First-principles data

We ran DFT-HSE06 on Ba-site Be (Be_Ba) in rhombohedral BaTiO₃ and found that its Be–O nearest-neighbour bond length for charge +2 is 1.54 Å, its Be displacement from the ideal lattice site, charge state +2 is 1.45 Å, its Be–O nearest-neighbour bond length for charge 0 is 1.56 Å and its Be displacement from the ideal lattice site, charge state 0 is 1.55 Å.